First-principles data

[r2SCAN on HSE06 geometries] zinc-blende gallium(III) phosphide in F-43m, N on the P site next to a Ga-site vacancy (N_P–V_Ga), charge -2, spin 1/2, about C1 symmetry, nucleus: P with 3 Ga at 2.33 to 2.37 Å, 3.44 Å from the atom with the most spin (remark: the isotropic part lacks core polarization): A_iso(³¹P) = 470 MHz, axial hyperfine parameter b of phosphorus-31 (with A∥ = a + 2b) = 88.2 MHz
[r2SCAN on HSE06 geometries] zinc-blende InP in F-43m, N on P's site next to P on In's site, charge +1, spin 1/2, about C3v symmetry, nucleus: P with 1 P at 2.26 Å and 3 In at 2.61 to 2.65 Å, 4.57 Å from the atom with the most spin, mean of 3 alike (remark: this charge is never the stable one; the isotropic part lacks core polarization): A_iso(³¹P) = 9.08 MHz, axial hyperfine parameter b of phosphorus-31 (with A∥ = a + 2b) = 4.57 MHz